DFT results

Ag2Sb2S3Te3 (Cm)
functional: MACE-MPA-0 (machine-learned potential)
formation energy: -0.04 eV/atom

LaYAl$_2$O$_6$ (R32)
functional: PBE
remark: doubtful: it includes the strain energy of another functional's geometry
formation energy: -3.23 eV/atom

ordered GaSe$_{0.5}$S$_{0.5}$ (P-6m2)
functional: PBE+D3(BJ)
formation energy: -0.63 eV/atom

Lu$_2$ScTiO$_6$ (I4/m)
functional: MACE-MPA-0 (machine-learned potential)
formation energy: -3.36 eV/atom